DFT results

At the r2SCAN level, MnP-type NiSi ((001) biaxial strain, ε = +3%) shows a resistivity ρ at 300 K of 10.0 uOhm cm. Experimentally, unstrained NiSi (Pnma) has a resistivity of 14 μΩ cm.
At the HSE06 level, TaIr2Ga (space group I4/mmm) shows a calculated band gap of 0.00 eV.
At the PET-OMat-S (machine-learned potential) level, orthorhombic PbSn3Te4 (space group Cmmm, No. 65) shows a B0 of 38 GPa.
According to rSCAN, Mg2ZrN2 (space group P-3m1) (-3% uniaxial strain along [0001]) has a N(E) within ~0.2 eV of EF of 0.229 states/eV per atom, a strain energy per atom of 8.956 meV atom⁻¹ and a uniaxial stress (+ tensile, − compressive) of -7.106 GPa.